Relaxed structures from a DFT study of Mo at the coincidence interface of Rh(111) with Si-terminated 3C-SiC(111)

They can include metastable forms and reference structures, such as a clean host or a free molecule. Learned potentials proposed many of the starting structures, and made any amorphous part.

A slab (C36MoRh84Si36, net moment 1 μB), relaxed in r2SCAN with the first 30 atoms held:
157
Lattice="8.0618 4.6545 0 -8.0618 4.6545 0 0 0 36.14" pbc="T T F"
Si -5.377 3.107 14.035
Si -0.003 3.106 14.035
Si 5.372 3.107 14.035
Si -2.696 4.651 14.035
Si 2.679 4.651 14.035
Si 8.054 4.651 14.035
Si -5.374 6.2 14.035
Si 0 6.201 14.035
Si 5.375 6.201 14.035
C -4.483 4.653 14.525
C 0.892 4.653 14.525
C 6.267 4.653 14.525
C 0.892 1.55 14.658
C -1.795 3.102 14.677
C 3.579 3.101 14.677
C -1.795 6.204 14.658
C 3.579 6.204 14.658
C 0.892 7.756 14.677
Rh -3.145 2.312 16.517
Rh -0.436 2.327 16.517
Rh 2.23 2.311 16.517
Rh -7.179 4.664 16.517
Rh -1.804 4.665 16.517
Rh 3.57 4.665 16.517
Rh -3.123 6.982 16.517
Rh -0.457 6.966 16.517
Rh 2.251 6.982 16.517
Rh -4.483 4.653 16.585
Rh 0.892 4.653 16.585
Rh 6.267 4.653 16.585
Mo 0.887 4.654 4.906
Si 2.674 1.567 6.473
Si -0.007 3.087 6.508
Si 5.367 3.105 6.492
Si -2.671 4.652 6.475
Si 2.686 4.651 6.493
Si 8.055 4.654 6.491
Si -0.011 6.223 6.517
Si 5.369 6.202 6.492
Si 2.675 7.738 6.474
C -4.481 4.652 7.044
C 0.89 1.545 7.092
C -1.797 3.093 7.089
C 3.581 3.105 7.09
C 0.88 4.658 7.142
C 6.266 4.653 7.085
C -1.8 6.213 7.089
C 3.582 6.199 7.088
C 0.889 7.764 7.092
Si 0.891 1.549 9.004
Si -1.796 3.099 9.002
Si 3.58 3.103 9.002
Si -4.482 4.652 8.976
Si 0.891 4.653 9.009
Si 6.266 4.653 8.998
Si -1.796 6.206 9.003
Si 3.58 6.203 9.001
Si 0.892 7.757 9.005
C -0.9 1.547 9.607
C -3.59 3.105 9.598
C 1.786 3.103 9.608
C -6.268 4.653 9.599
C -0.899 4.653 9.607
C 4.478 4.653 9.607
C -3.59 6.2 9.598
C 1.787 6.202 9.608
C -0.901 7.758 9.607
Si -0.9 1.547 11.514
Si -3.589 3.105 11.51
Si 1.787 3.103 11.515
Si -6.269 4.653 11.511
Si -0.898 4.653 11.515
Si 4.477 4.653 11.514
Si -3.589 6.2 11.51
Si 1.787 6.202 11.515
Si -0.901 7.758 11.514
C -2.696 1.561 12.115
C 2.679 1.559 12.116
C -0.01 3.092 12.117
C -8.053 4.652 12.115
C -2.681 4.651 12.115
C 2.695 4.652 12.117
C -0.008 6.214 12.117
C -2.698 7.746 12.115
C 2.678 7.747 12.116
Rh 0.89 1.549 18.669
Rh -1.801 1.562 18.736
Rh -5.837 3.867 18.736
Rh -3.127 3.872 18.736
Rh -0.462 3.867 18.735
Rh 2.248 3.872 18.736
Rh 4.912 3.867 18.735
Rh -4.488 6.217 18.736
Rh -1.797 6.203 18.669
Rh 0.887 6.217 18.736
Rh 3.577 6.203 18.669
Rh -0.439 8.526 18.736
Rh -0.454 0.773 20.903
Rh -4.485 3.098 20.903
Rh -1.798 3.1 20.933
Rh 0.889 3.098 20.903
Rh 3.577 3.1 20.933
Rh -5.831 5.427 20.903
Rh -3.141 5.427 20.903
Rh -0.456 5.427 20.903
Rh 2.233 5.427 20.903
Rh 4.918 5.427 20.903
Rh -1.798 7.752 20.903
Rh 0.89 7.754 20.933
Rh -3.144 2.324 23.106
Rh -0.455 2.321 23.107
Rh 2.23 2.324 23.106
Rh -7.172 4.652 23.107
Rh -4.486 4.65 23.11
Rh -1.797 4.652 23.107
Rh 0.889 4.65 23.11
Rh 3.577 4.652 23.107
Rh 6.263 4.65 23.109
Rh -3.142 6.975 23.107
Rh -0.457 6.978 23.106
Rh 2.233 6.975 23.107
Rh -1.8 1.546 25.314
Rh 0.888 1.547 25.308
Rh -5.831 3.875 25.314
Rh -3.144 3.874 25.314
Rh -0.456 3.875 25.314
Rh 2.23 3.874 25.314
Rh 4.918 3.875 25.314
Rh -4.487 6.2 25.314
Rh -1.8 6.201 25.308
Rh 0.888 6.2 25.314
Rh 3.575 6.201 25.308
Rh -0.457 8.528 25.314
Rh -0.454 0.772 27.491
Rh -4.487 3.098 27.492
Rh -1.799 3.099 27.492
Rh 0.888 3.098 27.492
Rh 3.575 3.099 27.492
Rh -5.83 5.427 27.492
Rh -3.142 5.426 27.491
Rh -0.456 5.427 27.492
Rh 2.233 5.426 27.491
Rh 4.919 5.427 27.492
Rh -1.8 7.753 27.492
Rh 0.888 7.753 27.492
Rh -3.147 2.32 29.645
Rh -0.457 2.321 29.645
Rh 2.228 2.32 29.645
Rh -4.489 4.649 29.645
Rh -1.802 4.65 29.645
Rh 0.886 4.649 29.645
Rh 6.26 4.649 29.645
Rh -7.177 4.65 29.645
Rh 3.572 4.65 29.645
Rh -3.144 6.975 29.645
Rh -0.459 6.975 29.645
Rh 2.23 6.975 29.645
